DFT results

We ran PET-OMAD-S (machine-learned potential) on a neutral vacancy on the nitrogen sublattice in trigonal Ti3ZnCN (space group No. 164) (48-atom cell, μi = μi(pure element)) and found that its defect formation energy is 3.91 eV.
We ran PET-OMAD-S (machine-learned potential) on a neutral Hf vacancy (site 3 of 4) in Hf4Se7Te (space group P3m1) (36-atom cell, from the pure elements) (remark: doubtful: it includes the strain energy of another functional's geometry) and found that its defect formation energy is 7.31 eV.
When a neutral magnesium antisite on the silicon site (5-fold site) in tetragonal Sr2MgPd4Si3 (space group No. 115) (40-atom cell, μi = μi(pure element)) is calculated with DFT (r2SCAN), the defect formation energy is 0.53 eV.
When a neutral O vacancy (site 1 of 3) in WTi3O8 (space group C2/m) (36-atom cell, from the pure elements) is calculated with DFT (PBEsol) (remark: doubtful), the defect formation energy is 5.39 eV.